Computed values

## Zr3Nb3Ir2 [R32]
DFT-r2SCAN results
intrinsic resistivity at 300 K: 37.8 μΩ-cm

## Sc3NiGa2Al3 [P-62m]
DFT-r2SCAN results
intrinsic resistivity at 300 K: 30.3 μΩ-cm